Computed values

| Formula | Space group | Theory | Result |
|---|---|---|---|
| Ga$_{2}$AlP$_{2}$As | I$\bar{4}$m2 | PET-OMAD-S (machine-learned potential) | min. optical phonon freq. at Γ (imag. as negative) 79.21 1/cm |
| Sn2Pb2S3Se | Pmmm | r2SCAN | mass per unit volume 6.519 g cm⁻³; mean nearest-neighbour (NN) spacing 2.955 Å; unit cell dimension a 4.204 Å; length of lattice vector b 5.958 Å; cell length c 8.410 Å; average distance between Pb and its 6 nearest neighbours 2.975 Å |